Simulation summary

We ran HSE06 on a neutral nitrogen vacancy (next to 3 Al and 1 In) in ordered Sc0.375In0.25Al0.375N (P3m1) (48-atom cell, from the pure elements) (remark: doubtful: it includes the strain energy of another functional's geometry) and found that its formation energy E_f is 4.24 eV.

When the SbY2 (110) surface (Pnma) (7.6 Å film) is calculated with SOGGA, the workfunction is 3.22 eV.

When a neutral lithium interstitial in As3GaIn6P4 (Cm) (28-atom cell) is calculated with PBEsol (remark: doubtful: it relaxed to a cell whose proportions differ from the given one's by over 8%), the calculated highest occupied to lowest unoccupied eigenvalue gap is 0.000 eV.

We ran PBEsol on the Co3Pd (111) surface (Pm-3m) (8.3 Å film) and found that its net magnetic moment μ is 1.40 μB/atom.

We ran r2SCAN+rVV10 on CSSc6Zn2 (C2/m) and found that its DOS near EF (about ±0.4 eV) is 0.790 states/eV per atom.

When MoTa3 (Fm-3m) is calculated with r2SCAN+rVV10, the DOS near EF (about ±0.4 eV) is 1.078 states/eV per atom.

We ran PBEsol on the NbPRu (010) surface (Pnma) (3.7 Å film) and found that its workfunction is 4.52 eV.

When the Cs2SnTe4Zn (100) surface (I-42m) (18.0 Å film) is calculated with HSE06, the surface formation energy is 0.15 J/m².

We ran r2SCAN+rVV10 on an isolated sheet of AsSnTe3 (R3m) (1 layer) and found that its formation energy is -0.03 eV/atom.

When an antimony-for-selenium substitution (site 1 of 4) in MoS2Se2Ta (P3m1) (1 in 12) is calculated with PBEsol+DMFT, the maximum long-time d-shell magnetic moment in the paramagnetic phase is 0.196 μB and the largest instantaneous d-electron local moment is 1.768 μB.

We ran HSE06 on a neutral O vacancy (next to 1 Mg, 2 Rh and 1 Zn) in MgRh3Zn2O8 (R-3m) (28-atom cell) (remark: doubtful: the run may have ended in a false, metastable or unconverged electronic or spin state) and found that its DOS near EF (about ±0.4 eV) is 0.235 states/eV per atom.

When neutral interstitial aluminum in AlAu4Mg2Sr (R-3m) (32-atom cell, from the pure elements) is calculated with r²SCAN, the formation energy E_f is 0.34 eV.

When NSnY2 (P63/mmc) is calculated with PBEsol, the elastic stiffness constant C33 is 195.3 GPa, the elastic stiffness constant C44 is 64.46 GPa, the Poisson's ratio from the Hill-averaged bulk and shear moduli is 0.241, the polycrystalline longitudinal sound velocity is 5.381 km s⁻¹, the aggregate shear-wave velocity VS is 3.145 km s⁻¹ and the elastic Debye temperature θD is 381.4 K.

We ran LDA on Lu substituting for Cr (14-fold site) in Cr (Pm-3n) (12.5% Lu) and found that its DOS near EF (about ±0.4 eV) is 1.115 states/eV per atom.

We ran PBEsol on a neutral molybdenum vacancy (site 1 of 6) in Mo14TaZr (Cmmm) (32-atom cell) and found that its DOS near EF (about ±0.4 eV) is 0.678 states/eV per atom.

We ran r²SCAN on the (11-20) surface of BaVRuO6 (P312) (7.7 Å film) (remark: not the ground state) and found that its surface formation energy is 0.44 J/m².